When the (100) surface of Rb2Ge2S5 (space group C2/c) is calculated with r2SCAN, the surface energy is 0.13 J/m2.

We ran r2SCAN on a (100) slab of PdSr₂O₃ (space group C2/c, #15) and found that its surface energy is 0.72 J/m2.

When a (201̄) slab of ordered CuGaSe₁.₅S₀.₅ (space group C2, #5) is calculated with r2SCAN, the surface energy is 0.49 J/m2.

We ran r2SCAN on a (118) slab of Ga₃RhYGe (space group I4mm, #107) and found that its surface energy is 1.11 J/m2.